With r²SCAN+rVV10, we obtain for an antiparallel bilayer of PtS2 with its upper layer shifted 5/12 of the cell's long diagonal from AbC CbA stacking (at +2% biaxial strain, sites lettered from the bottom, anions in capitals, AbC AcB is at 1/3) (remark: not checked against measurements) an energy measured from that of the AbC AcB stacking sequence of 14.47 meV per unit cell, a perpendicular distance between facing atomic planes of neighbouring layers of 2.937 Å and a potential step (top vacuum minus bottom vacuum) of 65.3 mV.

Calculations on the reaction O-H* + Hf(NMe2)4 → O-Hf(NMe2)3* + HNMe2 (first ligand exchange) on hydroxylated (001) surface of monoclinic HfO2, bearing 7.6 bridging OH groups per square nanometre (1.06 nm² surface cell) with ωB97M-V//r²SCAN+rVV10 (remark: r2SCAN+rVV10 missed its lab check on barriers; a barrierless path may exist; a lower path may exist) yield an effective energy barrier including the desorption step (largest climb from any state to any later state) of 0.31 eV.

Calculations on the point defect Li_i in fluorite CaF2 with r2SCAN (remark: the guest may have taken a host atom's site; this charge state isn't settled; may be far off, from a poor partition) yield a Bader charge of the Li atom in charge state -1 of 0.85 e.

With CCSD(T)//ωB97X-D3(BJ), we obtain for the gas-phase dissociative electron attachment e⁻ + GeMe2I → GeMe2⁻ + I (remark: not checked against measurements) a 0 K thermochemical threshold energy of 1.30 eV.

With r2SCAN, we obtain for C on Al's site in alpha-Al2O3 [R-3c] (charge 0, C3 symmetry, atom: the defect's C, with 3 O as neighbours) a largest eigenvalue of the on-site force-constant matrix (all other atoms held fixed) of 38.5 eV/Å², a self-force constant along the middle principal axis with the rest of the lattice frozen of 38.3 eV/Å² and a lowest eigenvalue of the single-atom Hessian (all other atoms frozen) of 14.9 eV/Å².

Calculations on the second intermediate in the cleavage of the Ge–Si bond of the SiGe cluster model GeH(SiH3)(OH)-SiH3 by OH⁻ in aqueous solution (3 further explicit waters, etchant at 1 mol/L, associative path; at this point: with the bond broken and a new group on the center) with ωB97M-V/SMD//B3LYP-D4 yield an IAO atomic charge at the Ge centre of 0.99 e and an intrinsic atomic orbital (IAO) charge of the departing silicon of -0.28 e.

Calculations on aq. HO2⁻ oxidation of Si(OH)3-SiH2OH (Si-Si bond, Si cluster model) (1 M etchant, +3 explicit H2O, multi-step oxidation) with DLPNO-CCSD(T)/CBS//B3LYP-D4 plus ωB97M-V/SMD solvation (remark: this method missed its lab check; the change with temperature is unreliable; rough, as its top isn't a saddle) yield a log10 of the Eyring rate constant per bond (s⁻¹) at 80 °C and 1 M etchant of 8.5.

Calculations on the reaction B-C + H2O → B-OH + H-C of one molecule with one B-C bond in amorphous SiBCN (hydrogen content 8 at.%, cell composition Si28B24N54C8H10) (at one representative 1.61 Å B–C bond, attacked B coordinated by 2 N and 1 C, leaving C by 1 B and 3 Si at 102°, 110° and 132° to that bond) with PBE0-D3(BJ) on r²SCAN+rVV10 geometries (remark: the glass is a bond-switching model; this glass's gap and easiest reactions may be those of defects) yield a calculated gamma-point energy gap of the simulation cell before exposure to the molecule of 4.30 eV, a calculated zone-center band gap of the supercell with the intact molecule next to the reaction site of 4.30 eV and a calculated Γ-point band gap of the product supercell of 4.31 eV.

With rev-vdW-DF2, we obtain for CH3CH(CH)NC(CH3)NCH(CH3)CH3* on Al/Co-terminated CoAl(110) (remark: the program warned about an electronic state) a Bader charge on the adsorbate (net) of -2.00 e, an adsorption-induced work function shift Δφ for a surface area of 1.6 nm² per adsorbate of -0.79 eV and an ω_max of the adsorbate (harmonic) of 3027 cm⁻¹.

With r²SCAN+rVV10//rev-vdW-DF2, we obtain for the reaction Ti(N(CH3)2)2(CH3)Cl* + H* → Ti(N(CH3)2)2Cl* + CH4* on Al-terminated Al3Ti(110) (remark: the same calculation in rev-vdW-DF2 missed its lab check) an activation barrier with respect to the separately adsorbed reactants of 0.80 eV.

With r²SCAN+rVV10, we obtain for HfO2:Y (Pca2₁, 6.25% cation-site substitution, 1.56% of O sites vacant for charge balance) ((111) film, 0% epitaxial strain, one Hf30Y2O63 SQS supercell) a density ρ of 10.129 g/cm^3 and an effective polar optical phonon frequency of 305 cm⁻¹.

Calculations on the gas-phase reaction HfCl → Hf + Cl with PBE0-D3(BJ) (remark: not checked against measurements; spin-orbit coupling is treated only roughly) yield a ΔH_diss(298 K) of the bond of 468.2 kJ mol⁻¹ and an entropy of reaction, ΔS_rxn (T = 298 K, P = 1 bar) of 95 J/(mol K).

With ωB97X-D3(BJ), we obtain for gaseous AuMe(NH3)⁺ (doublet, cation of: ammine(methyl)gold) an E_ZPE of 1.998 eV.

Calculations on gaseous CoOCl (name: chlorooxocobalt) with ωB97X-D3(BJ) yield an E_ZPE of 0.093 eV.

With r²SCAN+rVV10, we obtain for the reaction Ti* + 4 F* + 4 CH4(g) → Ti vacancy + Ti(CH3)4(g) + 4 HF(g) at a top Ti atom (originally bonded to 4 O and 2 F) on anatase TiO2(101) fluorinated to 10.3 F per nm² (1.16 nm² surface cell) (remark: this method missed its lab check on which materials etch) a total reaction energy per atom removed of 13.01 eV.

With rev-vdW-DF2, we obtain for SiH3SiH2(ads) on Br-precovered Mo(110) with an Br areal density of 6.2 × 10^14 cm⁻² (surface cell area 1.12 nm²) (remark: an adsorbed state may be short-lived) a Bader charge on the adsorbate (net) of -0.52 e, an adsorption-induced work function change of 0.12 eV and an ω_max of the adsorbate (harmonic) of 2097 cm⁻¹.

Calculations on gaseous YCl with r²SCAN-D4//PBE0-D3(BJ) yield an E(triplet) − E(singlet) of 24.7 kJ mol⁻¹.

With HISS, we obtain for the point defect Pd_Si in beta-Si3N4 [P63/m, #176] (spin magnetic moments of 1 and 2 μB in charge states +1 and 0, respectively) (remark: the spin is unsure; such values missed their lab check) a relaxation energy in charge state +1, from the equilibrium geometry of charge state 0 of 0.57 eV, a Huang–Rhys factor in charge state +1, starting from the geometry of charge state 0 of 11, an effective phonon energy ħΩ in charge state +1, along the +1/0 configuration coordinate of 39 meV, a relaxation energy in charge state 0, from the equilibrium geometry of charge state +1 of 0.62 eV, a Huang–Rhys factor in charge state 0, starting from the geometry of charge state +1 of 11 and an effective phonon energy ħΩ in charge state 0, along the +1/0 configuration coordinate of 42 meV.

Calculations on CH3CHCHC(CH3)O* → CH3CCHC(CH3)O* + H* on the Al-terminated θ-CuAl2(001) surface with harmonic transition-state theory on optB88-vdW//rev-vdW-DF2 (remark: the same calculation in rev-vdW-DF2 missed its lab check on barriers) yield a log10(k_f/s⁻¹) at 200 °C of 3.2, a log10(k_f/s⁻¹) at 300 °C of 4.8, a log10(k_f/s⁻¹) at 400 °C of 6.0, a common logarithm of the rate constant of the back reaction in s⁻¹ per site, at 300 °C and unit coverages of 5.2 and a log10 of the reaction probability per incident gas molecule at 300 °C of 0.0.

With RPBE//PBE0-D3(BJ), we obtain for the gas-phase reaction Ru(CH3)Cp(CO)2 → Ru(CH3)Cp(CO) + CO (remark: the same calculation in ωB97M-V missed its lab check) a ΔH_rxn at 298 K of 195.0 kJ mol⁻¹.

With B2GP-PLYP-D3(BJ)//ωB97X-D3(BJ), we obtain for the gas-phase dissociation Sc(SiMe3)Cl2 → Sc(SiMe3)Cl + Cl (remark: not checked against measurements) a bond cleavage energy at 0 K of 5.32 eV.

With r2SCAN, we obtain for an O atom (bonded to 2 In and 2 Zn; 2.60 Å from the defect) at interstitial H (charge -1; as a hydroxyl; nearest metals Ga at 2.3 Å, In at 2.8 Å, In at 2.9 Å, In at 3.2 Å and In at 3.3 Å) in am-InGaZnO4 (remark: such values missed their lab check; a learned potential made the glass; it may ionize in a larger cell; metals trap two of the electrons, and in HSE06 such forms are almost never as stable as charge +1) a ¹⁷O C_Q of -1.38 MHz and a quadrupolar asymmetry of 0.34.

Calculations on C in an interstitial site at the coherent twin boundary with (111) twin plane in Ru [Fm-3m, #225] with PBEsol on r²SCAN geometries (remark: not checked against measurements) yield a minimum segregation energy over the fault sites (E_seg < 0 when bound) of 0.847 eV and a ΔE_seg (most favorable site near the fault, negative = segregation favored) of 0.051 eV.

With r²SCAN+rVV10 + transition-state theory with a kT/h prefactor, we obtain for V_O near the interfaces of a HfO2/SiO2 bilayer on Si(001) (1.1 Å into the amorphous SiO2 from interface 1, the upper (001) face of Si against SiO2, total charge 0, reaction: Si-Si + HF → Si-F + H-Si) (remark: one path at one site in one model; may include a change elsewhere in the stack; not checked against measurements) a common logarithm of the forward rate coefficient in s⁻¹, with zero-point correction, at 125 °C of 3.1, a common logarithm of the forward rate coefficient in s⁻¹, with zero-point correction, at 400 °C of 7.3, a log10 of the ZPE-corrected reverse rate constant in s⁻¹ at 125 °C of -29.2 and a log10 of the ZPE-corrected reverse rate constant in s⁻¹ at 400 °C of -11.8.